crystal & space group & system & method & remark & result \\
\hline
the gas-phase reaction Mo(NEtMe)5 → Mo(NHMe)(NEtMe)4 + C2H4 & - & - & ωB97M(2)//PBE0-D3(BJ) & not checked against measurements & activation enthalpy at 298 K (one step) 263.7 kJ/mol \\
B at the coincidence boundary between Ru (0001) and WC-prototype TaN (0001) terminated by Ta & - & Γ = 1/1.01 atoms/nm², 16:13 interface supercell, twisted by 13.9°, TaN lattice strained 2.2% and 2.2% & RPBE & not checked against measurements; an idealized interface, with no sites tried inside the TaN & segregation energy from an interstitial site in bulk Ru (negative if bound) (most stable site) -1.59 eV \\
hexagonal InAuLa & No. 189 & at the r2SCAN equilibrium geometry & HSE06 + Boltzmann transport with a constant mean free path & the same calculation in r2SCAN missed its lab check; so anisotropic that a polycrystal's value can lie far from the mean & apparent carrier density from the size of the mean Hall coefficient at 295 K 0.818 ×10²² cm⁻³; Hall mobility at 295 K per nm of mean free path 2.85 cm²/(V s) \\
zincite (ZnO) & - & As at the Zn position, charge state +3, free-carrier scattering neglected, defect concentration 1 × 10²⁰ cm⁻³, directionally averaged & HSE06 (partly with r2SCAN force constants) + T-matrix and Boltzmann transport & the same calculation in r2SCAN missed its lab check on dopants that give free carriers; the defect's scattering is probably a little low & reduction of the lattice thermal conductivity at 300 K 49 %; added thermal resistivity at 300 K 18 m K/kW \\
wurtzite GaN & No. 186 & Ba at the Ga position, charge state -1, free-carrier scattering neglected, defect concentration 1 × 10²⁰ cm⁻³, directionally averaged & r2SCAN + T-matrix and Boltzmann transport & this method missed its lab check on dopants that give free carriers; the defect's scattering is probably a little low & lattice thermal conductivity at 200 K 107 W/(m K); lattice thermal conductivity at 400 K 66.8 W/(m K); lattice thermal conductivity at 600 K 51.1 W/(m K) \\
amorphous In-Zn-O with In:Zn = 5:1 & - & In atom (bonded to 5 O at 2.07 to 2.28 Å), pristine, quenched model 2 & LAK on r2SCAN geometries & such values missed their lab check, which had only other elements; a learned potential made the glass & quadrupole coupling C_Q of ¹¹⁵In 87 MHz \\
the gas-phase dissociative ionization e⁻ + AlMe2(NHtBu) → AlMe2⁺ + NHtBu + 2 e⁻ & - & - & B2GP-PLYP-D3(BJ)//ωB97X-D3(BJ) & not checked against measurements & thermochemical threshold energy at 0 K 10.48 eV \\
gaseous AlCl2(OSiMe3)⁺ & - & doublet, cation of: dichloro(trimethylsiloxo)aluminium & ωB97X-D3(BJ) & - & zero-point energy 3.187 eV \\
Mo(110) (clean surface) & - & reaction SiMe3(NEt2) → SiMe3* + NEt2* (SiMe3(NEt2) = (diethylamino)trimethylsilane), in-plane cell area 1.12 nm² & RPBE//r2SCAN+rVV10 & r2SCAN+rVV10 missed its lab check on barriers & activation barrier (from the adsorbed state) 1.09 eV; transition-state energy (relative to the separated reactants) 2.04 eV \\
rutile SnO2 & - & P at the O position, charge state +5, P relaxed off-center, resembling an interstitial–vacancy pair & r2SCAN & its structure depends on the supercell's size & displacement of P from the lattice site 1.63 Å \\
the gas-phase dissociation Sn(O)Me2 → Sn(O)Me + CH3 & - & - & PBE0-D3(BJ)//ωB97X-D3(BJ) & not checked against measurements & bond dissociation energy at 0 K 2.20 eV \\
gas-phase reaction SnMe3(OtBu) → SnMe2(OtBu) + Me & - & - & CCSD(T)//PBE0-D3(BJ) & - & bond dissociation enthalpy at 298 K 289.4 kJ/mol \\
Ru(0001) (clean surface) & - & reaction RuO4 → RuO3* + O* at a full inhibitor layer of hexanethiol (bound by HexSH → C6H13S* + ½ H2; 5.7 per nm²), in-plane cell area 1.57 nm² & rev-vdW-DF2//r2SCAN+rVV10 & not checked against measurements; other bonds change too; the inhibitors move aside, over an unknown barrier; the top may be a constrained point on the way into the layer & transition-state energy (relative to the separated reactants) 0.35 eV; shift of the transition-state energy by the inhibitor (inhibited less uninhibited surface, each at its best site) 4.88 eV \\
low-density non-crystalline InGaZnO4 (mass density 4.75 g/cm³) & - & O atom (bonded to 2 In and 1 Ga at 1.80 to 2.13 Å), pristine, quenched model 1 & r2SCAN & such values missed their lab check; a learned potential made the glass & quadrupole coupling C_Q of ¹⁷O 4.13 MHz; field-gradient asymmetry η 0.69 \\
bare monoclinic HfO2(-111) & - & F atom (in F3Si; bonded to Si; one of 2 alike) of reacted SiF4 (split into F3Si (on Hf and O) and F (on Hf)), coverage 0.76 per nm² & r2SCAN+rVV10 & other products may be lower & bond length F-Si 1.56 Å; height above the adsorbate-free surface's top heavy atom 2.4 Å \\
Al,Gd-codoped polar orthorhombic (Pca2_1) HfO2 with Al on 3.12% and Gd on 3.12% of the cation sites and compensating vacancies on 1.56% of the O sites & - & 0 GPa, Hf30AlGdO63 quasirandom supercell, single configuration & r2SCAN+rVV10 & - & mean Born effective charge of Al 3.10 e; mean Born effective charge of Hf 5.17 e; mean Born effective charge of Gd 4.01 e; mean Born effective charge of O -2.57 e \\
Sc adatom on Al-terminated L12 Al3Sc(110) & - & bulk-terminated, minimum-surface-energy termination & PBEsol + transition-state theory with r2SCAN vibrations & the same calculation in r2SCAN missed its lab check on pure metals' adatoms; its lowest form is Sc on Al's site plus Al adatom & log10 of the defect's own diffusion coefficient in cm²/s at 300 °C (along [001]) -9.4; log10 of the surface mass-transport diffusivity δD in cm³/s at 100 °C (along [001], stoichiometric crystal) -31.8; log10 of the surface mass-transport diffusivity δD in cm³/s at 300 °C (along [001], stoichiometric crystal) -23.7; log10 of the surface mass-transport diffusivity δD in cm³/s at 400 °C (along [001], stoichiometric crystal) -21.4 \\
gaseous SiMe(NH2) & - & name: amido(methyl)silicon & ωB97M-V//ωB97X-D3(BJ) & - & ground-state spin multiplicity 1 \\
gaseous CCl2I & - & name: dichloroiodomethyl radical & CCSD(T)//ωB97X-D3(BJ) & not checked against measurements & vertical ionization energy 8.05 eV; vertical electron affinity 0.98 eV; adiabatic electron affinity 2.23 eV; anion vertical detachment energy 3.13 eV \\
free pair of neutral germanium atoms & - & zero of energy at infinitely separated atoms, lowest electronic state obtained & scalar-relativistic LDA & not checked against measurements & interaction energy (0.6 Å apart) 892.7 eV; interaction energy (0.7 Å apart) 523.7 eV; interaction energy (0.8 Å apart) 293.9 eV; interaction energy (0.9 Å apart) 168.4 eV; interaction energy (1 Å apart) 99.94 eV; interaction energy (1.1 Å apart) 60.78 eV \\
α-Ti & No. 194 & B_i migration, path: the lowest for long-range travel within one plane & RPBE & the same calculation in PBEsol missed its lab check & lowest principal value of the saddle's elastic dipole less the ground state's orientation average (positive if it expands the crystal) -11.6 eV; middle principal value of the saddle's elastic dipole less the ground state's orientation average (positive if it expands the crystal) 3.7 eV; highest principal value of the saddle's elastic dipole less the ground state's orientation average (positive if it expands the crystal) 5.4 eV \\
Zn and Si co-doped wurtzite GaN (16.7% and 16.7% of cation sites, respectively) & - & 0 GPa, Ga32Zn8Si8N48 quasirandom supercell, single configuration & HSE06 & not checked against measurements & longitudinal sound speed along c at open circuit 8.32 km/s \\
3C-SiC & - & Ba at the Si position, 1 × 10^20 defects per cm^3, each with charge +2 and 4 unpaired electrons, no phonon scattering by free carriers & PBEsol (partly with r2SCAN force constants) + T-matrix and Boltzmann transport & the same calculation in r2SCAN missed its lab check on dopants that give free carriers; the defect's scattering is probably a little low; leaves out scattering by the defect's spin or reorientation; may not be converged in the phonon mesh & reduction of the lattice thermal conductivity at 300 K 68 %; added thermal resistivity at 300 K 4.5 m K/kW \\
cubic AlNi & No. 221 & free-standing [100] NW (diameter 0.79 nm), 12-atom Al6Ni6 repeat unit & r2SCAN & - & share of the bulk's bonds lost in the ideal cut (bonds of up to 2.97 Å) 31 %; share of undercoordinated atoms in the ideal cut 83 % \\
the gas-phase dissociation GeClI3 → GeClI2 + I & - & - & CCSD(T)//ωB97X-D3(BJ) & not checked against measurements & bond dissociation energy at 0 K 2.34 eV \\
cubic Rh & No. 225 & C atoms randomly occupying interstitial sites, c = 12.0/100 per lattice site & PBEsol & - & typical distance from C to the nearest C 2.92 Å; typical distance from C to the nearest Rh 1.95 Å; typical distance from Rh to the nearest Rh 2.62 Å \\
H_O in a-InGaO (In:Ga = 1:1) & - & avg. of 8 sites, NN = 1 In + 2 Ga, ε_F at CBM, vs. 1/2 O2 and 1/2 H2 & HSE06 & a learned potential made the glass; not checked against measurements; some of its traps are shallow in r2SCAN, and may ionise in a larger cell & formation energy (charge -1) 4.80 eV \\
the gas-phase dissociative ionization e⁻ + ReO2F → ReOF + O⁺ + 2 e⁻ & - & - & ωB97M-V//ωB97X-D3(BJ) & not checked against measurements & thermochemical threshold energy at 0 K 20.50 eV \\
Si-I & - & Zn-vacancy complex, charge -2, spin 1, about C3v symmetry, nucleus: Si with 3 Si at 2.33 to 2.36 Å and 1 Zn at 2.38 Å, 4.33 Å from the atom with the most spin, mean of 3 alike & r2SCAN on HSE06 geometries & - & net spin on the atom (in its Voronoi cell) 0.032 electrons \\
hexagonal Ag2K & No. 194 & at the r2SCAN equilibrium geometry & r2SCAN+SOC & - & product ρλ of resistivity and mean free path (constant mean free path, along a) 19.5 ×10⁻¹⁶ Ω m²; product ρλ of resistivity and mean free path (constant mean free path, along c) 22.2 ×10⁻¹⁶ Ω m²; product ρλ of resistivity and mean free path (constant mean free path, from the conductivity's mean over directions) 20.3 ×10⁻¹⁶ Ω m² \\
gaseous Si(CH3)3(NHSiH2NHSiH2NHSi(CH3)3) & - & - & ωB97X-D3(BJ) & - & dipole moment 1.73 D \\
bilayer of WSSe (S-W-Se from the bottom) in AbA CaC stacking & - & stacking notation starts at the bottom, capitals mark anions & optB86b-vdW & not checked against measurements & theoretical band gap 1.0 eV \\